Computed values

Q: What does PBEsol+D3 give for InGaP2 (Cmmm) (at 1.5 GPa)?
A: The V/N is 23.3 Å³/atom.

Q: What does HSE06 give for trigonal N$_2$Ta$_3$V (P3m1)?
A: The computed energy gap is 0.00 eV.

Q: What does HSE06+D3(BJ) give for trigonal S$_2$Se$_4$SiSn$_2$ (P3m1)?
A: The computed smallest direct gap is 1.401 eV and the hole conductivity effective mass (directional harmonic mean) is 0.557 m_0.

Q: What does AM05 give for orthorhombic LaNiO$_3$ (Imma) (under +2.25% shear between [010] and [001])?
A: The electronic density of states near the Fermi level (within about 0.2 eV) is 0.389 states/eV per atom.

Q: What does HSE06 give for orthorhombic HfO$_2$ (Pca2$_1$) (uniaxial strain ε = -1.5% along [001])?
A: The computed smallest direct gap is 6.335 eV.
Experimentally, unstrained HfO2 (phase not stated) has a smallest direct gap of 5.9 eV.

Task: estimate the SOGGA11-X result for monoclinic AlGaS$_3$ (Cc) (uniaxial strain ε = +0.5% along [001]).
Answer: computed energy gap 5.26 eV

Q: What does PBEsol give for Rb2Ag2SeTe (P-6m2)?
A: The lowest optical phonon frequency at Γ (imaginary shown as negative) is 38.85 cm-1.

Q: What does LDA give for CuAu-ordered Ga$_{0.5}$Al$_{0.5}$N (P$\bar{4}$m2)?
A: The ΔE relative to R3m is -5.89 meV/atom.